Computed values

With r²SCAN+rVV10, we obtain for CF2 adsorbed on dried amorphous SiO2, with strained, exposed Si and 1.4 free OH per nm² (coverage 0.69 per nm², reacted: its C on 1 O and 1 Si, inserted into a surface bond, and in the surface 1 Si-O bond opened) (remark: this method missed its lab check; one small patch, and a learned potential made the glass; the surface is metastable, as it has a lower form; other products may be lower) a reactive adsorption energy from the gas (negative if exothermic) of -2.82 eV.